Q: What does Boltzmann equation in r2SCAN give for CuZn2GaS4 (copper zinc gallium sulfide) (I-4) (temperature: 300)?
A: The average κL (r2SCAN, 300 K) is 16.1 W m-1 K-1, the minimum over directions of the lattice thermal conductivity κl at 300 K from r2SCAN Boltzmann transport is 16.02 W m-1 K-1, the κph anisotropy ratio (max/min, 300 K, r2SCAN-BTE) is 1.01, the average frequency-normalised phonon linewidth at 300 K (Boltzmann transport, r2SCAN) is 2.1 % and the proportion of κL due to wave-like phonon tunnelling at 300 K (Boltzmann equation, r2SCAN) is 1 %.